Computed values

adsorbed tantalum cluster of 2 atoms on clean RuAl(110), lowest-energy isomer identified, without surface reaction | DFT (PBEsol) (remark: the same calculation in r2SCAN+rVV10 missed its lab check) | E_b/n relative to isolated adatoms (positive = attractive) -0.28 eV | energy required to detach a single atom from the cluster onto the bare surface as an isolated adatom -0.57 eV | energy per atom relative to the bulk metal 0.96 eV | energy released per atom on forming the adsorbed cluster from free gas-phase atoms (positive if exothermic) 7.97 eV
interstitial hydrogen near the SiO2/Si(111) heterointerface, z = 3.4 Å into a-SiO2 (z = 0 at interface 1), nearest bonded atoms 1 O at q = +1 and 1 Si at q = -1 | HISS (remark: one site in one model; includes a wider rearrangement of the stack; its rebonding leaves an atom further out short of a bond; the same calculation in HSE06 missed its lab check) | E_t − E_v (+1/-1), Si 1.41 eV
TiAl3 (I4/mmm), Mn migration by the vacancy mechanism, starting from Mn on Al's site and a vacancy of Al, whose lowest pair has Mn moved to Ti's site | PBEsol on r2SCAN geometries | magnetic moment of the manganese atom in the minimum-energy configuration 2.19 μB
cubic yttria, O interstitial (O_i), total spin moment of 0 μB in the 0 charge state and 1 μB in the -1 charge state, with a metastable structure in the 0 charge state | DD-r2SCAN (remark: a lower electronic state was found; one charge is never the lowest (negative U); one vibration describes it poorly; from an extrapolated curve; such values missed their lab check) | Huang-Rhys parameter for charge state -1, from the relaxed geometry of charge state 0 150
gas-phase ligand exchange BCl3 + Si(CH3)3[N(CH3)2] ⟶ BCl2N(CH3)2 + SiCl(CH3)3 | ωB97X-D3(BJ) | entropy of activation at 298 K and 1 bar (singlet pathway, from separated reactants) -215.8 J/(mol K) | ZPE correction to the singlet barrier height measured from the isolated reactants 12.3 kJ/mol
chlorinated rutile TiO2(110), with 2.6 terminal Cl and 2.6 bridging Cl per nm², O atom (bonded to Ru, and to Ti of the surface; one of 2 alike) of intact adsorbed RuO4, coverage 0.87 per nm² | r2SCAN ΔSCF on r2SCAN+rVV10 geometries (remark: not checked against measurements) | initial-state contribution to the O 1s core-level shift relative to O bonded to Ru in gas-phase RuO4 1.24 eV
(101) surface of α-cristobalite SiO2 with 4.9 Q³ silanols/nm², band of the scissor of NH2 bonded to Hf (one mode per cell) at the reacting site after the step O-HfBr3* + NH3 → O-HfBr2(NH2)* + HBr (earlier: HfBr4 binds at O-H and loses Br as HBr), in-plane cell area of 1.6 nm² | HSE06-D3(BJ) (remark: not checked against measurements; the product may have lower forms) | per-cell infrared absorption intensity for light polarized normal to the surface 8.7 km/mol
a-Ga-Zn-O (cation ratio Ga:Zn = 1:2), O atom (bonded to 2 Ga and 2 Zn; 3.86 Å from the defect) at interstitial H (charge +1; as a hydroxyl; nearest metals Zn at 2.5 Å, Ga at 2.5 Å, Zn at 2.6 Å, Zn at 2.9 Å and Zn at 3.1 Å) | LAK on r2SCAN geometries (remark: such values missed their lab check; a learned potential made the glass) | ¹⁷O quadrupole coupling C_Q (eQV_zz/h) -3.14 MHz
aqueous Ga-N scission with H3PO4 as the etching species (GaCl2(H2O)-NHGa(OH)2(H2O) cluster for GaN), pathway with the entering group first bound to the metal, at 1 M etchant with 3 more explicit waters | r2SCAN-D4/SMD//B3LYP-D4 (remark: this method missed its lab check; the change with temperature is unreliable; the metal has fewer neighbors than in many solids, so may react far more easily than its film; the metal may hold too few waters; ωB97M-V's barriers on metals are below measured ones; forms with a further bridge, which can be much lower, were left out) | lg(k/s⁻¹) per bond from Eyring theory at 80 °C and c(etchant) = 1 mol/L 4.1 | lg(k/s⁻¹) per bond from Eyring theory at 160 °C and c(etchant) = 1 mol/L 5.6
single F-for-O substitution in an amorphous oxide with cation composition In:Ga:Zn = 10:1:1, oxygen site, original nearest neighbors: Ga 1.86 Å, In 2.18 Å, In 2.24 Å, In 2.28 Å | DD-PBE0 (remark: a learned potential made the glass; not checked against measurements; one site in one model; includes a lasting rearrangement of the glass) | Fermi level, counted upwards from the conduction band minimum, at which the ion takes two electrons and parts into a neutral O vacancy and a distant ion (charge +1) 0.41 eV
aqueous cleavage of the Ge-N bond of Ge(OH)3-NHGeH3 (a cluster model of germanium oxynitride) by H2O2 (keeping its O-O bond), 3 additional explicit water molecules, 1 M etchant, associative mechanism | ωB97M-V/SMD//B3LYP-D4 (remark: this method missed its lab check) | Gibbs free energy of the third intermediate (adduct) relative to the separated reactants at 25 °C -5.1 kJ/mol | relative Gibbs energy of TS4 (Ge-N bond breaking, 25 °C, separated reactants set to zero) 33.2 kJ/mol | ΔG(separated reactants → product complex) at 25 °C -2.3 kJ/mol
tetragonal SrTiO3 (I4/mcm), Rh on Ti's site, charge -1, atom: O with 1 Ti at 1.88 Å, 1 Rh at 2.00 Å and 4 Sr at 2.68 to 2.84 Å, 2.0 Å from the defect | PBEsol ΔSCF on r2SCAN geometries (remark: such values missed their lab check) | O 1s binding energy shift with respect to the corresponding site in the pristine bulk 0.40 eV | O 1s binding energy minus its site-averaged value in the defect-free lattice 0.39 eV
amorphous multicomponent oxide with In, Ga and Zn cations in a mole ratio of 2:1:3, In atom (bonded to 6 O at 2.05 to 2.38 Å), defect-free, melt-quenched sample 7 | HSE06 on r2SCAN geometries (remark: such values missed their lab check, which had only other elements; a learned potential made the glass; the sign means little, as η is near 1) | nuclear quadrupole interaction constant C_Q(¹¹⁵In) -144 MHz
interstitial hydrogen in amorphous indium gallium tin oxide (In:Ga:Sn = 4:1:1), O–(2 In, 1 Sn) sites, mean value | DFT (r2SCAN) (remark: a learned potential made the glass; not checked against measurements) | energy relative to the mean O site, charge state +1 -0.24 eV
SiO2/4H-SiC structure with polar interfaces, C atom (bonded to 3 Si at 1.85 to 1.87 Å; 2.3 Å from the defect's centre; 3.9 Å into the 4H-SiC from the interface at the Si face (0001) of 4H-SiC) at a Si vacancy with added 3 H (charge 0; spin moment 1 μB; 3.1 Å into the 4H-SiC from the interface at the Si face (0001) of 4H-SiC) in a stack | hybrid DFT (HSE06) (remark: one small model of the interface) | ground-state IAO charge of C -0.85 e
the product complex of the gas-phase ligand exchange MoF5 + AlI3 → MoF4I + AlFI2, doublet | PW6B95-D3(BJ)//ωB97X-D3(BJ) (remark: not checked against measurements) | H − H(separated reactants) at 298 K -193.3 kJ/mol
the reaction MoOBr2* → MoBr2* + O* on Mo/Si-terminated tetragonal MoSi2(110) | RPBE//rev-vdW-DF2 (remark: this method puts whole depositions too far uphill) | energy of reaction with all species adsorbed separately 0.18 eV
bare W(110), C atom (in CO; bonded to O, and to 3 W of the surface) of the adsorbed product of the step Ni(CO)4 → Ni(CO)3* + CO*, coverage 0.88 per nm² | r2SCAN ΔSCF on r2SCAN+rVV10 geometries (remark: its lab check passed, but had no case like this; the product may have lower forms) | binding energy of the C 1s photoemission line (zero at the Fermi level, calibrated using one measured line) 284.81 eV
SiH2I2 adsorbed on the Br-precovered Si-terminated C54-TiSi2(111) surface (8.8 Br/nm²), in-plane cell area 1.36 nm² | RPBE//rev-vdW-DF2 (remark: the same calculation in rev-vdW-DF2 missed its lab check on clean surfaces; the surface itself rearranges; the layer rearranges into a lower form than its reference; the layer has a lower arrangement that the search missed; the search may have missed a lower arrangement of the layer; may include a further rebuilding of the surface; the layer is metastable) | E_ads (negative if bound) 0.21 eV
Pca2_1 Hf0.5Zr0.5O2(111) ferroelectric capacitor with Rh(111) electrodes under short-circuit boundary conditions, 6 cation planes thick, ordered alloy, fcc Rh strained to fit the film, abrupt single-domain model, polarization counted from cubic fluorite, with 1 O removed for each outermost cation at its top interface, polarized toward the top interface | RPBE on r2SCAN+rVV10 geometries (remark: not checked against measurements) | electric field in the film perpendicular to the interfaces (positive in the polarisation direction) -3.3 MV/cm
third intermediate in the aqueous cleavage of the Si-P bond of SiF3-PH2 (a cluster model of phosphorus-doped silicon) by HF, 3 further explicit waters, etchant at 1 mol/L, associative path; at this point: adduct | ωB97M-V/SMD//B3LYP-D4 | Wiberg bond order (WBO) of the silicon–phosphorus bond to the leaving group 0.43 | intrinsic atomic orbital partial charge on the central silicon atom 1.92 e | IAO partial charge of the leaving phosphorus atom 0.23 e | WBI of the newly formed Si–O bond 0.45
AlN (wurtzite), Zn content 8.33% and Zr content 8.33% of cation sites, (0001) epitaxial film, biaxial strain of +2%, alloy modelled by one Al40Zn4Zr4N48 SQS, spatially uniform P reversal passing through hexagonal BN-like layers | DFT (PBEsol) (remark: the same calculation in r2SCAN+rVV10 missed its lab check; real films switch at far lower fields) | intrinsic coercive field for forward switching, from the steepest slope of the energy path 19.9 MV/cm | backward-switching intrinsic E_c, from the steepest gradient of the energy–polarization path 20.2 MV/cm
CrF3(01-12) slab at its fivefold-coordinated site, reaction Cr* + F* + Sn(acac)2(g) → Cr(acac)* + SnF(acac)(g) at a top Cr atom (originally bonded to 5 F), surface area of 1.27 nm² per cell | RPBE//r2SCAN+rVV10 (remark: not checked against measurements) | reaction energy for uptake of the ligand -0.61 eV
H interstitial near the amorphous SiO2/monolayer MoS2 interface, z = 7.7 Å into a-SiO2 (z = 0 at interface 2), nearest bonded atoms 1 O at q = +1 and 1 Si at q = -1 | HSE06+D3(BJ) (remark: one site in one model) | net magnetic moment (spin only) in charge state +1 0.00 μB | nearest-neighbour distance of the H atom (H–O), q = +1 1.056 Å | IAO-based partial atomic charge on H at total charge +1 0.40 e
monoclinic ZrO2 (P21/c), Hf on Zr's site next to Ti on Zr's site, charge -2, spin 1, about C1 symmetry, nucleus: Zr with 7 O at 1.98 to 2.32 Å, 3.93 Å from the atom with the most spin | PBEsol on HSE06 geometries | integrated spin magnetization in the atom's Voronoi volume 0.030 electrons
amorphous Si3N4 with 4.3 NH2 and 4.3 NH per nm², band of the Si-N stretch of NH2 bonded to Si (mixed with the motion of the slab's own bonds; 4 modes per cell) at the reacting site before the step N-H* + HfCl4 → N-HfCl3* + HCl, 1.2 nm² cell | r2SCAN+rVV10 (remark: one small patch, and a learned potential made the glass) | average length of the stretching bonds 1.731 Å | Cartesian IFC between the bonded atoms in the bond direction 19.8 eV/Å² | weight of the assigned motion in the band 65 %
Ir(111) slab with a p(2×2) array of O adatoms in threefold fcc positions (¼ monolayer), C atom (bonded to 2 O and C) of intact adsorbed EtCOOH, θ = 0.98 nm⁻² | PBEsol ΔSCF on r2SCAN+rVV10 geometries (remark: not checked against measurements; at best metastable, as a reacted form is lower) | ΔBE (C 1s, adsorbate-free surface WF added) vs. C bonded to 2 O and C in EtCOOH gas -1.59 eV
hexagonal tungsten disulphide (WS2) (P6_3/mmc), 2H, relaxed (pure) shear in the (10-10)[-12-10] system | optB88-vdW (remark: past the first instability in r2SCAN+rVV10) | τ_true at shear strain γ = 14% 10.3 GPa | τ_true at shear strain γ = 17.5% 11.4 GPa | τ_true at shear strain γ = 21% 11.9 GPa | τ_true at shear strain γ = 24.5% 11.7 GPa | τ_true at shear strain γ = 28% 11.2 GPa
reaction TiCpCl3* → Ti(cyclo[CCHCHCHCH])Cl3* + H* on Al-terminated γ-TiAl(110) precovered with 7.3 Cl per nm², in-plane cell area 1.37 nm² | rev-vdW-DF2 (remark: this method missed its lab check on clean surfaces' barriers; the surface itself rearranges; the layer rearranges into a lower form than its reference; counts from the reactant's rearranged layer; the top may be too high, as its layer is in a higher form than the reactant's; the search may have missed a lower arrangement of the layer; may include a further rebuilding of the surface; the layer is metastable) | reaction barrier measured from the adsorbed reactant 1.30 eV
SiC(a) → C(a) + Si(a) over the Al/Co-terminated CoAl(110) facet | rev-vdW-DF2 (remark: not checked against measurements) | energy of reaction with all species adsorbed separately -0.78 eV
Ge-H scission in the germanium cluster model GeH2(GeH3)-H by H2O, assisted by H3PO4, in water, 1 M etchant, +3 explicit H2O, direct reaction, no adduct formed | ωB97M-V/SMD//B3LYP-D4 (remark: this method missed its lab check; ωB97M-V's barriers for Ge and SiGe are far above those from measured etch rates) | gas-phase electronic contribution to ΔG‡ at 25 °C 113.2 kJ/mol | solvation contribution to the Gibbs free energy of activation (implicit solvent, 25 °C) -5.5 kJ/mol | ΔZPE term of the free-energy barrier ΔG‡ at 25 °C -2.6 kJ/mol | thermal enthalpy contribution to ΔG‡ at 25 °C 0.8 kJ/mol | activation entropy term −TΔS‡ at 25 °C 49.6 kJ/mol
a shorted capacitor of polar (Pca21) Hf0.5Zr0.5O2 (001) between O-ended RuO2(100) electrodes, 6 cation planes thick, ordered alloy, rutile RuO2 strained to fit the film, abrupt single-domain model, polarization counted from cubic fluorite, polarity named as it started, planes counted from the interface that the polarization points away from | r2SCAN+rVV10 (remark: not checked against measurements; the film distorted out of its phase) | cation ⟨q_Bader⟩ in cation layer 1 2.64 e | cation ⟨q_Bader⟩ in cation layer 2 2.67 e | cation ⟨q_Bader⟩ in cation layer 3 2.67 e | cation ⟨q_Bader⟩ in cation layer 4 2.66 e | cation ⟨q_Bader⟩ in cation layer 5 2.67 e | cation ⟨q_Bader⟩ in cation layer 6 2.64 e